melt-quenched amorphous As27Te36Se30S7 (at.%); r2SCAN meta-GGA (remark: a learned potential made the glass); static relative permittivity 20.2
amorphous In67Zn21Sn12 oxide; r2SCAN meta-GGA (remark: a learned potential made the glass); static relative permittivity 15.6
amorphous In84Si10Sn6 oxide; r2SCAN meta-GGA (remark: a learned potential made the glass); static relative permittivity 14.6
melt-quenched amorphous In2O3–ZnO–Ga2O3–WO3 (38.5 mol% In2O3, 37 mol% ZnO, 9.6 mol% Ga2O3, 14.8 mol% WO3); r2SCAN meta-GGA (remark: a learned potential made the glass); static relative permittivity 17.2
melt-quenched amorphous Ge32S68 (at.%); r2SCAN meta-GGA (remark: a learned potential made the glass); static relative permittivity 6.01
melt-quenched amorphous Ge24Sb15Te21Se40 (at.%); r2SCAN meta-GGA (remark: a learned potential made the glass); static relative permittivity 18.6
amorphous B62Ba33Si5 oxide; r2SCAN meta-GGA (remark: a learned potential made the glass); static relative permittivity 8.57
amorphous Si45Te55; r2SCAN meta-GGA (remark: a learned potential made the glass); static relative permittivity 11.0